Formula & Space group & Case & Theory & Remark & Result \\
\hline
clean W(110) & - & (cyclopentadienyl)tris(dimethylamido)hafnium adsorbed on a full inhibitor layer of butylphosphonic acid (bound by BuPO3H2 → PC4H10O3* + ½ H2; 5.4 per nm²), in-plane cell area 1.48 nm², pressure of the gas 10 Pa & transition-state theory on r²SCAN+rVV10 & not checked against measurements; with estimated vibrations & log10 of the equilibrium fractional coverage of the molecular (non-dissociated) precursor state at 250 °C, ignoring its reactions -9.5 \\
bare Cu(111) & - & ordered monolayer of the phosphonic acid C6H6F9O3P (R-PO(OH)2 → RPO3H* + ½ H2, R = 1H,1H,2H,2H-perfluorohexyl), 3.64 molecules per nm², 2 per cell & rev-vdW-DF2 & this kind of calculation missed its lab check & film thickness from the topmost atom of the uncoated substrate to the topmost atom of the monolayer, ignoring hydrogen 11.0 Å \\
fluorinated m-HfO$_2$($\bar{1}$11) slab with F coverage of 18.3 nm⁻² & - & one impact of a neutral 25 eV H atom, incident along the normal, aimed at a point 0.1 Å from the highest Hf atom, on a line that passes 0.54 Å from F 1.8 Å above the top and 0.10 Å from Hf at the top, slab at 0 K, depths below the host's highest atom, negative above it & r²SCAN molecular dynamics & one trajectory, not a mean & kinetic energy of the target slab 5.9 fs into the simulation 0.74 eV; kinetic energy of the target slab 6.9 fs into the simulation 0.78 eV; kinetic energy of the target slab 7.9 fs into the simulation 1.08 eV; kinetic energy of the target slab 9 fs into the simulation 2.26 eV; kinetic energy of the target slab 11.9 fs into the simulation 2.18 eV; kinetic energy of the target slab 13.9 fs into the simulation 2.04 eV \\
amorphous In-Ga-Zn oxide (In:Ga:Zn = 5:1:3) & - & O atom (bonded to 1 In, 1 Ga and 2 Zn at 1.88 to 2.24 Å), defect-free, quenched sample 1 & r²SCAN & such values missed their lab check; a learned potential made the glass & ¹⁷O quadrupole coupling C_Q (eQV_zz/h) -3.13 MHz; electric-field-gradient (EFG) asymmetry η 0.32 \\
Re2Al & I4/mmm & antisite disorder, long-range order parameter 0.74, where 1 is ordered and 0 random & GGA-PBEsol & a cell changed shape, which a film might not allow & electronic density of states at the Fermi energy, N(E$_F$) 0.49 states/(eV atom); energy per atom relative to the perfect crystal 0.139 eV atom⁻¹ \\
distorted cubic TaN(100), bare, with adsorbed HCOOH & - & molecular adsorption, coverage 0.65 nm⁻² & rev-vdW-DF2 & the thin slab distorts; the surface is metastable, as it has a lower form; at best metastable, as a reacted form is lower in r2SCAN+rVV10 & d$_{min}$(O_ads-Ta_surf) 2.10 Å \\
the gas-phase dissociative electron attachment e⁻ + RhCp(CO)(PF3) → Rh(CO)(PF3) + Cp⁻ & - & - & ωB97M-V//ωB97X-D3(BJ) & not checked against measurements & E$_{th}$ (thermochemical, 0 K) 2.00 eV \\
amorphous In-Ga-Zn oxide (In:Ga:Zn = 1:3:6) & - & Ga atom (neighbours O at 1.80, 1.83, 1.88 and 1.90 Å; nearest metal Zn at 3.11 Å; 4.53 Å from the defect) at an O vacancy (charge +1; the missing O was bonded to 1 Ga and 3 Zn; nearest metals Zn at 1.7 Å, Zn at 2.0 Å, Zn at 2.6 Å, Ga at 2.7 Å and Ga at 3.4 Å) & LAK on r²SCAN geometries & a learned potential made the glass; this form is never the stable one in HSE06 & integrated s spin density within the atom's PAW sphere 0.002 electrons; p-electron spin moment of the atom within its PAW sphere 0.003 electrons; local d spin magnetization in the PAW sphere 0.001 electrons \\
Ta substituting for one Si atom at a depth of 4.4 Å in Si-terminated tetragonal MoSi$_2$(112) & - & - & r²SCAN+rVV10 on rescaled rev-vdW-DF2 geometries & the same calculation in rev-vdW-DF2 missed its lab check on pure metals & Ta_Si defect formation energy with chemical potentials from solid Ta and solid Si 1.68 eV \\
gaseous WO2Cl & - & name: chlorodioxotungsten & CCSD(T)//ωB97X-D3(BJ) & not checked against measurements & ionization energy without geometry relaxation 9.92 eV; adiabatic ionization energy 9.43 eV; electron affinity at the fixed neutral geometry 2.40 eV; adiabatic electron affinity (EA_a) 2.62 eV; first VDE of the corresponding monoanion 2.66 eV \\
bare (100) facet of NiO & - & A = 1.38 nm² per surface cell & HSE06//r²SCAN+rVV10 & - & valence-band maximum (VBM) of the upper half-slab on the absolute vacuum scale -5.60 eV; LUMO energy of the top half of the slab with respect to the vacuum level -2.01 eV \\
clean Ru(0001) & - & HfCl4 adsorbed on a full inhibitor layer of aniline (bound by aniline → C6H6N* + ½ H2; 1.9 per nm²), less one molecule per cell,, slab cell with a surface area of 1.57 nm² & transition-state theory on optB88-vdW//r²SCAN+rVV10 & not checked against measurements; with estimated vibrations & Arrhenius parameter E$_a$ of molecular desorption at 250 °C 2.84 eV; log10 of the molecular desorption rate constant in s⁻¹ at 150 °C -16.2; log10 of the molecular desorption rate constant in s⁻¹ at 250 °C -9.7; log10 of the molecular desorption rate constant in s⁻¹ at 350 °C -5.4 \\
single Cl-for-O substitution in amorphous-phase InGaZnO$_4$ & - & on O site, pre-defect bond distances to Zn/In/In = 1.96/2.03/2.08 Å, E$_C$ − E$_F$ = 0, w.r.t. ½Cl$_2$ and ½O$_2$ & HSE06 & a learned potential made the glass; not checked against measurements; one site in one model; the ion has left its site, so it's more like an interstitial near a neutral vacancy & E^f (q = -1) 1.50 eV \\
breakup of the free negative ion GeBr$_2$I⁻ into GeBrI and Br⁻ fragments & - & - & ωB97M-V//ωB97X-D3(BJ) & not checked against measurements & energy of dissociation at 0 K 2.10 eV \\
neutral Ru atom interacting with a neutral Ir atom in vacuum & - & lowest-energy state found, classical scattering from the repulsive branch, as a function of c.m. collision energy & scalar-relativistic MP2 & not checked against measurements; far from CCSD(T), as second order isn't enough & diffusion cross-section Q⁽¹⁾ at E = 100 eV 4.82 Å² \\
a-Al$_2$O$_3$ (7.2 OH/nm²) & - & reaction O-H* + MoO2Br2 → O-MoO2Br* + HBr at a full inhibitor layer of aniline (bound by aniline + OH* → C6H6N* + H2O; 4.5 per nm²), less one molecule per cell,, slab cell with a surface area of 1.11 nm² & rev-vdW-DF2//r²SCAN+rVV10 & not checked against measurements; one patch of a glass that a learned potential made; the slab has a lower form & reaction energy to the fully separated products, referenced to the separated reactants 0.72 eV \\
coincidence interface of Si-terminated NiSi2(111) with Ta-terminated WC-type TaN(0001) & - & near-coincidence 7:12 cell, rotated through 10.9°, TaN layer under -1% and -1% in-plane strain & GGA-PBEsol & the same calculation in r2SCAN missed its lab check; an idealized interface & adhesion energy 3.70 J m-2; work of separation for a clean split at the interface, with no atoms transferred between the faces 3.70 J m-2 \\
wurtzite AlN co-doped with In (16.7% of cation sites) and Gd (16.7% of cation sites) & - & zero external stress, random alloy modelled by one Al$_{32}$In$_8$Gd$_8$N$_{48}$ SQS & GGA-PBEsol & the same calculation in r2SCAN+rVV10 missed its lab check & in-plane optical dielectric constant (perpendicular to c) 5.72; electronic contribution-only relative permittivity ε$_∞$,33, 3 ∥ c 5.90 \\
amorphous indium gallium zinc oxide with an atomic ratio of In:Ga:Zn = 2:1:2 & - & O atom (bonded to 4 In at 2.11 to 2.46 Å), quenched structure 2, no defects & HSE06 on r²SCAN geometries & such values missed their lab check; a learned potential made the glass & ¹⁷O quadrupole coupling C_Q (eQV_zz/h) -2.65 MHz \\
methyl-functionalized amorphous SiO$_2$ (model of SiOCH) with 2.8 Si-CH$_3$/nm² and 1.4 OH/nm² & - & reaction Ru(cymene)(chd) → Ru(cymene)* + chd (Ru(cymene)(chd) = (1,3-cyclohexadiene)(p-cymene)ruthenium), slab cell with a surface area of 1.45 nm² & HSE06-D3(BJ)//r²SCAN+rVV10 & not checked against measurements; one patch of a glass that a learned potential made; the slab may have a lower form & reaction energy to the fully separated products, referenced to the separated reactants 2.84 eV \\
the aqueous oxidation of the Si-Si bond of Si(SiH3)2(OH)-SiH3 (a cluster model of silicon) by H2O2 with HCl & - & 3 further explicit waters, etchant at 1 mol/L, its parts already together, multistep oxidation & ωB97M-V/SMD//B3LYP-D4 & this method missed its lab check; the change with temperature is unreliable & ΔG‡(80 °C, largest rise from reactants or any earlier minimum) 126.9 kJ mol⁻¹; log10(k$_{Eyring}$/s⁻¹) per bond at 80 °C with 1 mol/L pre-associated etchant -5.9 \\
SiFI3 adsorbed on Ru/Si-terminated CsCl-type RuSi(110) & - & - & optB88-vdW//rev-vdW-DF2 & the same calculation in rev-vdW-DF2 missed its lab check on binding energies; some starts fell apart, so it may be short-lived & harmonic ΔG$_{ads}$ at 200 °C, 10 Pa 0.22 eV; harmonic ΔG$_{ads}$ at 300 °C, 10 Pa 0.48 eV; harmonic ΔG$_{ads}$ at 400 °C, 10 Pa 0.75 eV \\
non-crystalline Si$_3$N$_4$ with 4.3 surface NH$_2$ and 4.3 surface NH per square nanometer & - & tricarbonyl(trimethylenemethane)ruthenium adsorbed on a full inhibitor layer of trichloro(propyl)silane (bound by Si(nPr)Cl3 + H* → SiC3H7Cl2* + HCl; 2.6 per nm²), in-plane cell area 1.16 nm², pressure of the gas 10 Pa & transition-state theory on HSE06-D3(BJ)//r²SCAN+rVV10 & not checked against measurements; one patch of a glass that a learned potential made; the slab has a lower form; with estimated vibrations & log10 of the equilibrium fractional coverage of the molecular (non-dissociated) precursor state at 250 °C, ignoring its reactions -8.3 \\
splitting of surface-bound SiOC(CH$_3$)(CHC(CH$_3$)(O)) into surface-bound acac and one Si adatom on the (111) face of Rh & - & acac: acetylacetonate & harmonic transition-state theory on optB88-vdW//rev-vdW-DF2 & the same calculation in rev-vdW-DF2 missed its lab check on barriers & log10(k$_f$/s⁻¹) at 200 °C 5.8; log10(k$_f$/s⁻¹) at 300 °C 7.1; log10(k$_f$/s⁻¹) at 400 °C 8.1; log10 of the reverse reaction rate per site in s⁻¹ at unit coverages and 300 °C 9.6 \\
monoclinic (P21/c) ZrO2 with Sc on 3.12% of the cation sites and F on 1.56% of the anion sites & - & stress-free, one quasi-random Zr31ScO63F cell & r²SCAN+rVV10 & not checked against measurements & bulk modulus (Voigt–Reuss–Hill average) 173 GPa; G$_{VRH}$ 92 GPa \\
otherwise uncovered silicon (001) surface with 2×1 periodicity & - & reaction SiH2* → SiH* + H* (decomposition of an adsorbed fragment; the group's H moves to a surface Si atom that is two bonds from its site) bridging the two atoms of one dimer (Si and Ge), lateral cell area of 2.36 nm² & transition-state theory on RPBE//r²SCAN+rVV10 & r2SCAN+rVV10 missed its lab check on barriers; the path was followed in a higher electronic state & log₁₀ of the first-order rate constant for barrier crossing at 400 °C, in s⁻¹ 6.4; log₁₀ of the first-order rate constant for barrier crossing at 600 °C, in s⁻¹ 8.0; log₁₀ of the first-order rate constant for barrier crossing at 800 °C, in s⁻¹ 9.0; log₁₀ of the first-order rate constant for barrier crossing at 1000 °C, in s⁻¹ 9.6 \\
neutral Ca atom interacting with a neutral W atom in vacuum & - & for the lowest-energy unrestricted determinant found & scalar-relativistic ωB97M-V & unlike r2SCAN's & net number of unpaired electrons at 1.4 Å 2; net number of unpaired electrons at 1.5 Å 2; net number of unpaired electrons at 1.6 Å 2; net number of unpaired electrons at 1.8 Å 2 \\
TaSi2 & P6222 & interstitial Ge & RPBE on r²SCAN geometries & not checked against measurements; it pushes an atom of Si off its site & heat of solution of Ge from bulk germanium 4.60 eV \\
adsorbed tantalum cluster of 2 atoms on single-layer WSe$_2$ & - & lowest-energy structure found, unreacted with the surface & HSE06+D3(BJ)//r²SCAN+rVV10 & the same calculation in r2SCAN+rVV10 missed its lab check; rests on an intact structure that is metastable against reacting with the surface; the flat form isn't level & E$_b$/n relative to isolated adatoms (positive = attractive) 1.30 eV; detachment energy of one atom to an isolated adatom 2.60 eV; average binding energy per atom of the supported cluster, free-atom reference (positive = bound) 3.28 eV \\
Mo native oxide, modeled as a-MoO$_3$ with 4.1 OH/nm² & - & reaction O-[C3H9Si]* + HfCl4 → O-HfCl3* + [C3H9Si]Cl at a full inhibitor layer of (dimethylamino)trimethylsilane (bound by SiMe3(NMe2) + H* → SiC3H9* + C2H7N; 2.7 per nm²), less one molecule per cell,, slab cell with a surface area of 1.46 nm² & rev-vdW-DF2//r²SCAN+rVV10 & not checked against measurements; one patch of a glass that a learned potential made & TS energy relative to separated reactants 0.69 eV; surface reaction barrier starting from the adsorbed state 1.66 eV; reaction energy to the adsorbed products, relative to the separated reactants -0.57 eV; reaction energy to the fully separated products, referenced to the separated reactants -0.01 eV \\
the gas-phase dissociative electron attachment e⁻ + HfPhCl3 → HfCl3⁻ + Ph & - & - & ωB97M-V//ωB97X-D3(BJ) & not checked against measurements & E$_{th}$ (thermochemical, 0 K) 2.52 eV \\
zinc blende AlAs & - & O replacing As (O$_{\mathrm{As}}$), minimum-energy configuration at every charge state & HSE06 & not checked against measurements & algebraically smallest eigenvalue of P$_{ij}$, the elastic dipole tensor, in the 0 charge state (positive if the crystal expands) -14.9 eV; intermediate eigenvalue of the elastic dipole tensor in charge state 0 (positive for lattice expansion) -14.9 eV; P$_1$ in the 0 charge state (elastic dipole principal values ordered P$_1$ ≥ P$_2$ ≥ P$_3$, positive for dilatation of the crystal) -1.7 eV \\